Simulation summary

With RPBE, we obtain for ordered Al₀.₂₅In₀.₇₅N [No. 156] (remark: doubtful: it includes the strain energy of another functional's geometry) a mixing enthalpy with respect to P63mc AlN and P63mc InN of 101.2 meV/atom.